Computed values

Calculations on La4PAsSb2 (space group P2/m, monoclinic) (under uniaxial strain of -0.5% in the [001] direction) with HISS+SOC yield a volume per atom of 31.6 Å³ per atom. With GAM, we obtain for ordered InP0.5As0.5 (space group P3m1, trigonal) a volume per atom of 28.5 Å³ per atom. Calculations on Al3AsSb2 (space group P3m1, trigonal) with PET-OMat-S (machine-learned potential) yield a volume per atom of 27.9 Å³ per atom. With PET-OMat-S (machine-learned potential), we obtain for ordered Sn0.2Si0.8 (space group Imm2, orthorhombic) a volume per atom of 23.0 Å³ per atom. With r2SCAN+SOC, we obtain for L21 TiPd2Sn a volume per atom of 16.5 Å³ per atom. With DFT-HSE06, we obtain for CdNbAu2 (space group P4/mmm, tetragonal) a volume per atom of 18.1 Å³ per atom. With HISS, we obtain for PtCuZn (space group I4mm, tetragonal) a volume per atom of 13.4 Å³ per atom. With PET-OMat-S+D3(BJ) (machine-learned potential), we obtain for Zn2SiGeSe6 (space group R3, rhombohedral) (under uniaxial strain of +1.5% in the [0001] direction) a volume per atom of 21.9 Å³ per atom. Calculations on BaPd2P2 (space group P4/mmm) with LAK yield a volume per atom of 22.2 Å³ per atom. With rVV10, we obtain for GaPGeS (space group P3m1, trigonal) a volume per atom of 22.6 Å³ per atom. Calculations on ordered Zr2Sn0.5Ge0.5 (space group Imma, orthorhombic) with optPBE-vdW yield a volume per atom of 21.9 Å³ per atom. Calculations on MgSnCl6 (space group R-3, rhombohedral) with MACE-MPA-0 (machine-learned potential) yield a volume per atom of 25.3 Å³ per atom.